PBEsol run on RhAgP2O8 (C2/m), neutral P vacancy, 36-atom cell finished: density of states within about 0.4 eV of the Fermi level = 0.389 states/eV per atom, spin polarisation near the Fermi level = 4.31 %, net spin moment of the cell = 1.264 μB, largest spin moment on one atom = 0.510 μB
HSE06 run on Zn3Cd3Se2Te4 (Pm) finished: calculated widest gap near the Fermi level = 1.608 eV, calculated gap between filled and empty levels = 1.608 eV
PET-MAD-S 1.6 (machine-learned potential) run on CaCs2Cl4 (I4/mmm) finished: volume = 35.7 Å³/atom
r2SCAN+SOC run on MgTiPdIn (P4mm), Ge substituting for In, 1 in 8 finished: density of states within about 0.4 eV of the Fermi level = 0.718 states/eV per atom
r2SCAN run on Sn6Au2Mn (Immm) finished: net magnetic moment = 0.38 μB/atom
HSE06 run on NbW2SnS8 (P3m1), neutral W vacancy (site 2 of 2), 36-atom cell, from the pure elements (remark: doubtful: it includes the strain energy of another functional's geometry) finished: formation energy = 5.55 eV
PET-OMAD-S (machine-learned potential) run on SnInSrH (P3m1) finished: volume = 23.7 Å³/atom
PBEsol+DMFT run on CaCo4As2, (100) film, about 14 Å thick (on the ordered crystal's own axes), with P for the outermost As finished: largest lasting moment of a d shell in the paramagnet = 0.859 μB, largest instantaneous moment of a d shell = 1.575 μB, mass enhancement of the quasiparticles = 1.770
r2SCAN run on Nb3In (Pm-3n), Ti substituting for Nb, 1 in 24 (remark: doubtful: the cells may differ in a second way, such as a distortion that only some of them made, so their differences needn't come from the stated change) finished: density of states within about 0.4 eV of the Fermi level = 1.170 states/eV per atom
HSE12s run on TaTiV3W (R3m) finished: volume = 15.1 Å³/atom
HSE06 run on stannite CZGeS, substitutional phosphorus impurity at the copper site (PCu), 1 out of 10 finished: calculated widest gap near the Fermi level = 1.422 eV, calculated gap between filled and empty levels = 1.422 eV; vs expt.: undoped Cu2ZnGeS4 (stannite, I-42m): band gap 2.25 eV (300 K, direct)
HSE06 run on VNb4Ta2N7 (P-6m2) finished: calculated gap between filled and empty levels = 0.000 eV